## Ca2RuNbO6 [I4/m, no. 87], fixed Sr2RuNbO6 cell
PBE results
magnetic moment: 0.10 μ_B/atom